DFT results

According to HSE06, KTlReCl6 in P-31c has a computed least direct gap of 3.02 eV. At the r²SCAN+U level, NiGaAlO4 in Imma shows a distance to the next valence band of its spin of 0.13 eV. At the r²SCAN level, BaZn5Ga7 in Imm2, no. 44 shows a unscreened plasma energy of free electrons of 6.18 eV, a least unscreened plasma energy over polarisations of 5.88 eV, a lowest plasmon of 12.46 eV, a plasmonic quality −ε1/ε2 at 633 nm of 1.1, a sunlight absorbed by an opaque piece of 18 % and a daylight through a 10 nm film of 11 %. At the r²SCAN level, Cm2O2(SO4) in C2/c, no. 15 shows an electron density of states mass of 4.6 m_e, an effective density of conduction states at 300 K of 2.4e+20 per cm³, a distance to the next conduction band of its spin of 0.03 eV, a hole mass of 4.1 m_e, a hole density of states mass of 6.6 m_e and an effective density of valence states at 300 K of 4.2e+20 per cm³. At the r²SCAN + SOC level, platinum diselenide in R-3m, no. 166 shows a valence spin splitting of 0.00 meV, a valence spin splitting coefficient α of 0.00 eV Å, a conduction spin splitting of 0.00 meV and a conduction spin splitting coefficient α of 0.00 eV Å. According to r²SCAN+rVV10, C16H17N3O2 in P-1, no. 2 has an electron mass (at 11° from [1−1−1]) of 2.0 m_e, an electron mass (at 18° from [101]) of 2.7 m_e and an electron mass (at 13° from [01−1]) of 5.1 m_e. According to r²SCAN, Pt2Cu2Au3 in P-1, no. 2 has an electrons per atom (filled shells, Pt 5d) of 9.2, a band centre from the Fermi level (filled shells, Pt 5d) of -2.80 eV, an electrons per atom (filled shells, Cu 3d) of 9.8, a band centre from the Fermi level (filled shells, Cu 3d) of -2.34 eV, an electrons per atom (filled shells, Au 5d) of 9.7 and a band centre from the Fermi level (filled shells, Au 5d) of -4.54 eV. At the r²SCAN level, Zr2PdGa3 in Cm, no. 8 shows a reflectance (450 nm) of 47 %, a reflectance (550 nm) of 46 %, a reflectance (633 nm) of 49 % and a reflectance (650 nm) of 50 %. According to r²SCAN, Sr6In2O in Fm-3m, no. 225 has a site moments (In) of 0.09 μB. At the r²SCAN level, La2MnNiGe4 in Amm2, no. 38 shows an electrons per atom (filled shells, La 5d) of 2.2, a band centre from the Fermi level (filled shells, La 5d) of -2.68 eV, an electrons per atom (filled shells, La 4f) of 0.2, a band centre from the Fermi level (filled shells, La 4f) of -1.74 eV, an electrons per atom (filled shells, Mn 3d) of 5.6 and a band centre from the Fermi level (filled shells, Mn 3d) of -3.18 eV. At the r²SCAN+rVV10 level, Sr6IrSb2 in P-62m, no. 189 shows a mean Bader basin volume (Sr) of 23.1 Å³, a mean Bader basin volume (Ir) of 57.0 Å³ and a mean Bader basin volume (Sb) of 56.1 Å³. At the r²SCAN level, YAu3Ga in Pnma shows a computed band gap with spin-orbit coupling of 0.00 eV. According to r²SCAN, Pd2Pt2In in C2/c, no. 15 has an elastic constant (C11) of 274 GPa, an elastic constant (C12) of 149 GPa, an elastic constant (C13) of 143 GPa, an elastic constant (C22) of 279 GPa, an elastic constant (C23) of 166 GPa and an elastic constant (C33) of 276 GPa. At the r²SCAN level, SrPtZnSi2 in I-4m2, no. 119 shows a nearest neighbours (Si–Si) of 2.45 Å, a nearest neighbours (Pt–Si) of 2.50 Å, a nearest neighbours (Zn–Si) of 2.50 Å and a nearest neighbours (Sr–Si) of 3.23 Å. At the r²SCAN+rVV10 level, C13H13NO2 in P21, no. 4 shows a distance to the next valence band of 0.18 eV. According to r²SCAN, BaAg2Nb2O7 in Imm2 has an energy of formation of -2.31 eV per atom.